Computed values

* LaScVAsO8 (I-4m2): DFT-r2SCAN formation energy -2.87 eV per atom
* SrCoRuGe2 (I-4m2): DFT-HSE06 density of states within about 0.4 eV of the Fermi level 0.357 states/eV per atom
* wurtzite-stannite copper zinc silicon sulfide, point defect Ga_Cu, 1/8 substitution: DFT-PBEsol calculated widest gap near the Fermi level 1.157 eV, calculated gap between filled and empty levels 1.157 eV [lab value: undoped Cu2ZnSiS4 (orthorhombic wurtz-stannite, Pmn21): optical gap 3.25 eV (optical band edge)]
* BaCaCdPAs (Cmc2_1), (100) face, thickness t = 6.5 Å: DFT-r2SCAN calculated smallest direct gap 0.724 eV